Simulation summary

Within MACE-MPA-0 (machine-learned potential), tetragonal Np$_{2}$Pt$_{2}$Tl (space group P4/mbm) (remark: not the ground state) is found to have a formation energy from the elements of -0.37 eV per atom.